First-principles data

the reaction CH3OH* → CH2OH* + H* on Ru(0001) precovered with 11.8 F per nm², 1.02 nm² cell | harmonic transition-state theory on r²SCAN+rVV10//rev-vdW-DF2 (remark: the same calculation in rev-vdW-DF2 missed its lab check on clean surfaces' barriers; the barrier may be too high, as the path starts above the reactants' lowest state) | log10 of the forward rate constant in s⁻¹ (200 °C) -3.7 | log10 of the forward rate constant in s⁻¹ (300 °C) -1.0 | log10 of the forward rate constant in s⁻¹ (400 °C) 1.0
amorphous In-Zn oxide (In:Zn = 5:1), In atom (bonded to 5 O at 2.07 to 2.21 Å), defect-free, quenched sample 7 | LAK on r²SCAN geometries (remark: such values missed their lab check, which had only other elements; a learned potential made the glass) | quadrupole coupling C_Q of ¹¹⁵In 196 MHz